Calculated properties

Compound; Symmetry; Case; Theory; Remark; Result; lab value
wurtzite gallium(III) arsenide; -; -; r2SCAN+rVV10; -; calculated energy gap 1.0 eV; GaAs (phase not stated): band gap = 1.42 eV (crystalline material)
TaW₃N₆; #162; -; r²SCAN; -; formation energy -0.4 eV/atom; -
Ce2ZrO6; C2/c; ion: Cu, by: interstitial, directions: 1; a search for hops corrected in HSE06 (with a learned potential, which alone relaxed some or all structures); here with no correction for the supercell's size; Em (Cu_i, lowest-barrier path, HSE06) 1.77 eV; -
Ca₂AgCd₃As₄; #164; -; r²SCAN; -; "ρ_calc 5.78 g/cc; E_hull (compound itself excluded from the hull) 43 meV atom⁻¹; cohesive energy 2.82 eV/atom; total density of states (TDOS) at EF 0.28 per eV per atom"; -
CsSc₆Sb₂Te₇; #162; -; r2SCAN+rVV10; -; volume 35 Å³ per atom; -
In₂SiO₄F₂; #62; -; the study of doping limits (r2SCAN, against HSE06's band edges); -; "VBM-referenced Fermi energy at the hole-doping limit 1.90 eV; n-type doping limit below the CBM -0.52 eV"; -
W₁₀Ge₁₀Si₉; #81; -; r²SCAN; -; volume 15 Å³ per atom; -
LiY6Mg22; Fm-3m; -; r²SCAN; -; volume 25 Å³ per atom; -